[PET-OMat-S (machine-learned potential)] trigonal Zn₅Hg₃Se₈ [P3m1]: K0 = 49 GPa
[DFT (PBE)] monoclinic AlGaYN₃ [Cc]: energy measured from that of the Cm ordering with an unlike-pair fraction of 57% = -2.361 meV/atom
[r2SCAN+D3(BJ)-ATM] tetragonal Al₂GaInN₄ [I4̄], -1.2% uniaxial deformation along [100]: ΔE vs. the undeformed cell = 0.843 meV/atom, uniaxial normal stress (compression negative) = -1.885 GPa
[PET-OMAD-S (machine-learned potential)] InAl2BP4 [P3m1], +1.5% uniaxial strain along [0001] (remark: without LO-TO splitting): top zone-centre optical mode = 661 cm^-1